Simulation summary

MgO, N_O-B_Mg associate, charge -1, spin 1/2, about Cs symmetry, nucleus: O with 5 Mg at 1.97 to 2.08 Å, 2.4 Å from the atom with the most spin, mean of 2 alike by PBEsol on HSE06 geometries (remark: this charge is never the stable one) => isotropic part of the ¹⁷O hyperfine tensor -59.1 MHz, anisotropic ¹⁷O hyperfine coupling constant b (A∥ = a + 2b) -5.25 MHz, ¹⁷O nuclear quadrupole coupling e²Qq/h 0.56 MHz, spin density integrated over the atom's Voronoi cell 0.043 electrons